r²SCAN+rVV10 gives SiH3(NMe2) adsorbed on a free sheet of graphene (coverage 0.77 per nm², intact) a deformation energy of the surface of 0.00 eV, a deformation energy of the adsorbate of 0.00 eV, an interaction energy of the deformed adsorbate and surface of -0.46 eV and a nonlocal dispersion term of the adsorption energy of -0.29 eV.
r²SCAN+rVV10 gives MeSH adsorbed on Si(100)-(2×1), with one H on each dimer atom (coverage 0.85 per nm², intact) a deformation energy of the surface of 0.01 eV, a deformation energy of the adsorbate of 0.00 eV, an interaction energy of the deformed adsorbate and surface of -0.27 eV, a nonlocal dispersion term of the adsorption energy of -0.17 eV, a zero-point energy change on adsorption of 0.03 eV and a highest harmonic wavenumber of the adsorbate of 3140 cm-1.
r²SCAN+rVV10 predicts that SiMe2(NMe2)2 adsorbed on β-Si3N4(0001) with 6.0 NH2 and 6.0 NH per nm² (coverage 0.67 per nm², intact) has a deformation energy of the surface of 0.01 eV, a deformation energy of the adsorbate of 0.04 eV, an interaction energy of the deformed adsorbate and surface of -0.66 eV and a nonlocal dispersion term of the adsorption energy of -0.40 eV.
r²SCAN+rVV10 gives CoCp(CO)2 adsorbed on bare RuAl(110) (coverage 1.00 per nm², intact) a deformation energy of the surface of 0.30 eV, a deformation energy of the adsorbate of 3.47 eV, an interaction energy of the deformed adsorbate and surface of -7.66 eV and a nonlocal dispersion term of the adsorption energy of -0.78 eV.
r²SCAN+rVV10 predicts that acetylacetone (enol) adsorbed on amorphous Al2O3 with 7.2 F per nm² (coverage 0.90 per nm², intact) (remark: one small patch, and a learned potential made the glass; the surface is metastable, as it has a lower form) has a deformation energy of the surface of 1.22 eV, a deformation energy of the adsorbate of 1.07 eV, an interaction energy of the deformed adsorbate and surface of -4.25 eV and a nonlocal dispersion term of the adsorption energy of -0.38 eV.
r²SCAN+rVV10 predicts that Zr(MeCp)2Me(OMe) adsorbed on α-cristobalite SiO2(101) with 4.9 single silanols per nm² (coverage 0.61 per nm², intact) has a deformation energy of the surface of 0.22 eV, a deformation energy of the adsorbate of 0.12 eV, an interaction energy of the deformed adsorbate and surface of -1.47 eV and a nonlocal dispersion term of the adsorption energy of -0.56 eV.
r²SCAN+rVV10 predicts that MeNH2 adsorbed on Si0.5Ge0.5(100)-(2×1), with one H on each dimer atom (coverage 0.82 per nm², intact) (remark: one random arrangement of the alloy) has a deformation energy of the surface of 0.02 eV, a deformation energy of the adsorbate of 0.00 eV, an interaction energy of the deformed adsorbate and surface of -0.33 eV and a nonlocal dispersion term of the adsorption energy of -0.17 eV.
r²SCAN+rVV10 gives CH2F2 adsorbed on Ru(0001) precovered with 1 ML H in fcc hollows (coverage 0.99 per nm², intact) a deformation energy of the surface of 0.00 eV, a deformation energy of the adsorbate of 0.00 eV, an interaction energy of the deformed adsorbate and surface of -0.24 eV, a nonlocal dispersion term of the adsorption energy of -0.17 eV, a zero-point energy change on adsorption of 0.01 eV and a highest harmonic wavenumber of the adsorbate of 3097 cm-1.
r²SCAN+rVV10 gives CoCp(CO)2 adsorbed on Ir(111), with a quarter layer of O in fcc hollows (2×2) (coverage 0.98 per nm², intact) (remark: partly dissociated, with a bond stretched by over 18%; at best metastable, as a reacted form is lower in r2SCAN+rVV10; a bond of the surface opens) a deformation energy of the surface of 2.25 eV, a deformation energy of the adsorbate of 3.95 eV, an interaction energy of the deformed adsorbate and surface of -8.58 eV and a nonlocal dispersion term of the adsorption energy of -0.95 eV.
r²SCAN+rVV10 gives PH3 adsorbate on the (110) face of fluorinated rutile SnO2, 4.7 terminal F/nm² and 4.7 bridging F/nm² (coverage 0.78 per nm², intact) (remark: at best metastable, as a reacted form is lower in r2SCAN+rVV10) a deformation energy of the surface of 0.05 eV, a deformation energy of the adsorbate of 0.04 eV, an interaction energy of the deformed adsorbate and surface of -0.50 eV, a nonlocal dispersion term of the adsorption energy of -0.15 eV, a zero-point energy change on adsorption of 0.05 eV and a highest harmonic wavenumber of the adsorbate of 2477 cm-1.
r²SCAN+rVV10 gives SiH4 adsorbed on GaN(10-10) carrying a single OH on every top-layer Ga and a single H on every top-layer N (coverage 1.01 per nm², intact) a deformation energy of the surface of 0.01 eV, a deformation energy of the adsorbate of 0.00 eV, an interaction energy of the deformed adsorbate and surface of -0.34 eV, a nonlocal dispersion term of the adsorption energy of -0.17 eV, a zero-point energy change on adsorption of 0.05 eV and a highest harmonic wavenumber of the adsorbate of 2240 cm-1.
r²SCAN+rVV10 predicts that SF4 adsorbed on the hydroxylated anatase TiO2 (001) surface (4.7 terminal OH nm⁻²) (coverage 0.78 per nm², intact) (remark: the real surface's reconstruction is left out; at best metastable, as a reacted form is lower in r2SCAN+rVV10) has a deformation energy of the surface of 0.11 eV, a deformation energy of the adsorbate of 0.09 eV, an interaction energy of the deformed adsorbate and surface of -0.76 eV, a nonlocal dispersion term of the adsorption energy of -0.17 eV, a zero-point energy change on adsorption of 0.01 eV and a highest harmonic wavenumber of the adsorbate of 845 cm-1.
r²SCAN+rVV10 predicts that CH4 on clean monoclinic ZrO2(-111) (coverage 0.75 per nm², intact) has a deformation energy of the surface of 0.01 eV, a deformation energy of the adsorbate of 0.02 eV, an interaction energy of the deformed adsorbate and surface of -0.32 eV, a nonlocal dispersion term of the adsorption energy of -0.13 eV, a zero-point energy change on adsorption of 0.04 eV and a highest harmonic wavenumber of the adsorbate of 3150 cm-1.
r²SCAN+rVV10 gives Ti(OiPr)4 adsorbed on bare TiN(100) (coverage 0.56 per nm², intact) a deformation energy of the surface of 0.98 eV, a deformation energy of the adsorbate of 3.68 eV, an interaction energy of the deformed adsorbate and surface of -9.03 eV and a nonlocal dispersion term of the adsorption energy of -1.40 eV.
r²SCAN+rVV10 gives HCl(ads) on bare β-phase Mo2N(001) (coverage 0.69 per nm², intact) (remark: the surface is metastable, as it has a lower form; at best metastable, as a reacted form is lower in r2SCAN+rVV10) a deformation energy of the surface of 0.04 eV, a deformation energy of the adsorbate of 0.00 eV, an interaction energy of the deformed adsorbate and surface of -0.52 eV, a nonlocal dispersion term of the adsorption energy of -0.17 eV, a zero-point energy change on adsorption of 0.03 eV and a highest harmonic wavenumber of the adsorbate of 2737 cm-1.
r²SCAN+rVV10 gives AlF3 adsorbed on bare Cu(111) (coverage 1.14 per nm², intact) a deformation energy of the surface of 0.03 eV, a deformation energy of the adsorbate of 0.67 eV, an interaction energy of the deformed adsorbate and surface of -1.91 eV, a nonlocal dispersion term of the adsorption energy of -0.26 eV, a zero-point energy change on adsorption of 0.00 eV and a highest harmonic wavenumber of the adsorbate of 868 cm-1.
r²SCAN+rVV10 gives NH3 on the bare gold (111) surface (coverage 0.86 per nm², intact) (remark: the real surface's reconstruction is left out) a deformation energy of the surface of 0.03 eV, a deformation energy of the adsorbate of 0.01 eV, an interaction energy of the deformed adsorbate and surface of -0.71 eV, a nonlocal dispersion term of the adsorption energy of -0.18 eV, a zero-point energy change on adsorption of 0.08 eV and a highest harmonic wavenumber of the adsorbate of 3590 cm-1.
r²SCAN+rVV10 gives Ru(EtCp)2 adsorbed on hydroxylated wurtzite ZnO(10-10), with 3.0 terminal OH, 3.0 bridging OH and 3.0 H2O per nm² (coverage 0.75 per nm², intact) a deformation energy of the surface of 0.04 eV, a deformation energy of the adsorbate of 0.08 eV, an interaction energy of the deformed adsorbate and surface of -1.07 eV and a nonlocal dispersion term of the adsorption energy of -0.67 eV.
r²SCAN+rVV10 predicts that H2S on fluorinated m-HfO2(-111), surface F density 18.3 × 10¹⁴ cm⁻² (coverage 0.76 per nm², intact) (remark: the surface is metastable, as it has a lower form; a bond of the surface opens) has a deformation energy of the surface of 0.40 eV, a deformation energy of the adsorbate of 0.00 eV, an interaction energy of the deformed adsorbate and surface of -1.06 eV, a nonlocal dispersion term of the adsorption energy of -0.20 eV, a zero-point energy change on adsorption of 0.10 eV and a highest harmonic wavenumber of the adsorbate of 2698 cm-1.
r²SCAN+rVV10 predicts that acetic acid adsorbed on bare bixbyite Y2O3(111) (coverage 0.52 per nm², intact) (remark: at best metastable, as a reacted form is lower in r2SCAN+rVV10) has a deformation energy of the surface of 0.71 eV, a deformation energy of the adsorbate of 2.73 eV, an interaction energy of the deformed adsorbate and surface of -5.05 eV and a nonlocal dispersion term of the adsorption energy of -0.28 eV.
r²SCAN+rVV10 predicts that CH3 adsorbed on bare NiAl(110) (coverage 1.08 per nm², intact) has a deformation energy of the surface of 0.15 eV, a deformation energy of the adsorbate of 0.51 eV, an interaction energy of the deformed adsorbate and surface of -2.32 eV, a nonlocal dispersion term of the adsorption energy of -0.16 eV, a zero-point energy change on adsorption of 0.12 eV and a highest harmonic wavenumber of the adsorbate of 2973 cm-1.
r²SCAN+rVV10 predicts that HNMe2 adsorbed on fluorinated β-Ga2O3(010), with 2.9 terminal F and 8.7 bridging F per nm² (coverage 0.73 per nm², intact) (remark: the surface is metastable, as it has a lower form) has a deformation energy of the surface of 0.74 eV, a deformation energy of the adsorbate of 0.09 eV, an interaction energy of the deformed adsorbate and surface of -3.14 eV and a nonlocal dispersion term of the adsorption energy of -0.28 eV.
r²SCAN+rVV10 predicts that OH over fluorinated c-In2O3(111) (bixbyite, 3.4 F_br per nm²) (coverage 0.56 per nm², intact) has a deformation energy of the surface of 0.42 eV, a deformation energy of the adsorbate of 0.00 eV, an interaction energy of the deformed adsorbate and surface of -1.72 eV, a nonlocal dispersion term of the adsorption energy of -0.13 eV, a zero-point energy change on adsorption of 0.12 eV and a highest harmonic wavenumber of the adsorbate of 3701 cm-1.
r²SCAN+rVV10 predicts that tricarbonyl(2,3-dimethylbutadiene)ruthenium adsorbed on W(110), with half a layer of O in threefold hollows (2×1) (coverage 0.88 per nm², intact) (remark: at best metastable, as a reacted form is lower in r2SCAN+rVV10) has a deformation energy of the surface of 0.64 eV, a deformation energy of the adsorbate of 4.21 eV, an interaction energy of the deformed adsorbate and surface of -6.66 eV and a nonlocal dispersion term of the adsorption energy of -1.16 eV.
r²SCAN+rVV10 gives acetic acid adsorbed on Mo(110), with half a layer of O in threefold hollows (2×1) (coverage 0.89 per nm², intact) a deformation energy of the surface of 0.15 eV, a deformation energy of the adsorbate of 0.34 eV, an interaction energy of the deformed adsorbate and surface of -1.97 eV and a nonlocal dispersion term of the adsorption energy of -0.35 eV.
r²SCAN+rVV10 predicts that GaMe3 adsorbed on a free monolayer of MoS2 (coverage 0.72 per nm², intact) has a deformation energy of the surface of 0.00 eV, a deformation energy of the adsorbate of 0.04 eV, an interaction energy of the deformed adsorbate and surface of -0.53 eV and a nonlocal dispersion term of the adsorption energy of -0.34 eV.
r²SCAN+rVV10 predicts that CH2 on the bare cobalt (0001) surface (coverage 1.19 per nm², intact) has a deformation energy of the surface of 0.11 eV, a deformation energy of the adsorbate of 0.51 eV, an interaction energy of the deformed adsorbate and surface of -4.59 eV, a nonlocal dispersion term of the adsorption energy of -0.18 eV, a zero-point energy change on adsorption of 0.13 eV and a highest harmonic wavenumber of the adsorbate of 3064 cm-1.
r²SCAN+rVV10 gives EtI adsorbed on bare Cu2O(111) (coverage 0.81 per nm², intact) a deformation energy of the surface of 0.26 eV, a deformation energy of the adsorbate of 0.01 eV, an interaction energy of the deformed adsorbate and surface of -1.59 eV and a nonlocal dispersion term of the adsorption energy of -0.35 eV.
r²SCAN+rVV10 predicts that CO2 on an AlN(0001) slab with NH2 on three out of four top Al atoms and NH3 on the others (coverage 1.00 per nm², intact) (remark: the slab has an unscreened polarization field; at best metastable, as a reacted form is lower in r2SCAN+rVV10) has a deformation energy of the surface of 0.01 eV, a deformation energy of the adsorbate of 0.00 eV, an interaction energy of the deformed adsorbate and surface of -0.26 eV, a nonlocal dispersion term of the adsorption energy of -0.12 eV, a zero-point energy change on adsorption of 0.01 eV and a highest harmonic wavenumber of the adsorbate of 2403 cm-1.
r²SCAN+rVV10 predicts that NO on 4H-polytype SiC(0001) whose top Si atoms each carry one OH (coverage 1.02 per nm², intact) (remark: an idealized termination) has a deformation energy of the surface of 0.01 eV, a deformation energy of the adsorbate of 0.00 eV, an interaction energy of the deformed adsorbate and surface of -0.18 eV, a nonlocal dispersion term of the adsorption energy of -0.09 eV, a zero-point energy change on adsorption of 0.02 eV and a highest harmonic wavenumber of the adsorbate of 1949 cm-1.
r²SCAN+rVV10 gives acetic acid adsorbed on a free monolayer of WSe2 (coverage 0.66 per nm², intact) a deformation energy of the surface of 0.00 eV, a deformation energy of the adsorbate of 0.00 eV, an interaction energy of the deformed adsorbate and surface of -0.31 eV and a nonlocal dispersion term of the adsorption energy of -0.21 eV.
r²SCAN+rVV10 gives CO adsorbate on a clean CoSi2(111) substrate ending in a Si/Co/Si trilayer (coverage 0.91 per nm², intact) a deformation energy of the surface of 0.31 eV, a deformation energy of the adsorbate of 0.04 eV, an interaction energy of the deformed adsorbate and surface of -2.30 eV, a nonlocal dispersion term of the adsorption energy of -0.14 eV, a zero-point energy change on adsorption of 0.08 eV and a highest harmonic wavenumber of the adsorbate of 2021 cm-1.